Al in No. 225, O-S pair (interstitial O and S off-centre on a vacant Al site), supercell: 108 sites, separation: 4.99 Å, shared host neighbors: none, Al neighbors: 4 for O, 5 for S | PBEsol on rescaled r2SCAN geometries (remark: not checked against measurements; takes r2SCAN's k-mesh correction, which is too large for this functional; may include binding to the vacancy beside S; may not be converged with the k-mesh) | E_bind (> 0 attractive, < 0 repulsive) 0.096 eV